DFT results

formula  symmetry  case  method  remark  result
Pd4AuAl  C2/m  neutral H interstitial, 36-atom cell  DFT (LDA)  -  electronic DOS in a window of about ±0.4 eV centered on the Fermi energy 0.509 states/eV per atom
titanium trialuminide (TiAl₃)  I4/mmm, no. 139  -  OFR2  -  electronic DOS in a window of about ±0.4 eV centered on the Fermi energy 0.377 states/eV per atom
intermetallic MgGa  P-6m2, no. 187  In_Ga defect, 1 in 18  DFT-r2SCAN  doubtful  electronic DOS in a window of about ±0.4 eV centered on the Fermi energy 0.319 states/eV per atom
intermetallic WRh₆Sn  P4/mmm, no. 123  -  DFT-HSE06  -  electronic DOS in a window of about ±0.4 eV centered on the Fermi energy 0.416 states/eV per atom
barium zirconium chromium oxide Ba₃ZrCr₂O₉  P-3m1, no. 164  -  SOGGA  -  electronic DOS in a window of about ±0.4 eV centered on the Fermi energy 0.355 states/eV per atom; degree of spin polarisation around EF 98.57 %; largest on-site spin moment 1.907 μ_B
intermetallic IrRhNi₂  P4mm, no. 99  Mn_Ni defect (next to 4 Ir and 8 Ni), 1 in 16  DFT-r2SCAN  -  electronic DOS in a window of about ±0.4 eV centered on the Fermi energy 1.245 states/eV per atom; degree of spin polarisation around EF -20.95 %; net spin magnetization integrated over the cell 15.59 μ_B; largest on-site spin moment 3.563 μ_B
intermetallic Sr₂Ir₃CuGa₄  P-4m2, no. 115  -  DFT-PBEsol  -  electronic DOS in a window of about ±0.4 eV centered on the Fermi energy 0.461 states/eV per atom
intermetallic CoNi₃CuAl₅  P4mm, no. 99  -  DFT-PBEsol  -  electronic DOS in a window of about ±0.4 eV centered on the Fermi energy 0.416 states/eV per atom; degree of spin polarisation around EF 3.13 %; largest on-site spin moment 0.369 μ_B
intermetallic Mg₂Ir₃Zn₃  Amm2, no. 38  -  vdW-DF  -  electronic DOS in a window of about ±0.4 eV centered on the Fermi energy 0.522 states/eV per atom
intermetallic Pt₇Al  Fm-3m, no. 225  neutral V_Al defect, 32-atom cell  SOGGA  -  electronic DOS in a window of about ±0.4 eV centered on the Fermi energy 0.991 states/eV per atom
calcium palladium aluminum germanide Ca₃PdAl₃Ge₂  P31m, no. 157  -  vdW-DF-cx  -  electronic DOS in a window of about ±0.4 eV centered on the Fermi energy 0.378 states/eV per atom
molybdenum chromium carbide Mo₂Cr₃C₂  C2/m, no. 12  -  WC  -  electronic DOS in a window of about ±0.4 eV centered on the Fermi energy 0.711 states/eV per atom
Ca2ZrSnP4  P2/m  -  revTPSS  -  electronic DOS in a window of about ±0.4 eV centered on the Fermi energy 0.275 states/eV per atom
Ti₄GaGeN₂  P-6m2, no. 187  Sn_Ga defect, 1 in 4  DFT-PBEsol  -  electronic DOS in a window of about ±0.4 eV centered on the Fermi energy 0.496 states/eV per atom
intermetallic AuCu₅Sn₄Bi₂  P3m1, no. 156  Ag_Bi defect (next to 6 Cu), 1 in 6  DFT-HSE06  -  electronic DOS in a window of about ±0.4 eV centered on the Fermi energy 0.303 states/eV per atom
PdSiGe2P2  P1  -  r2SCAN+D3(BJ)-ATM  -  electronic DOS in a window of about ±0.4 eV centered on the Fermi energy 0.101 states/eV per atom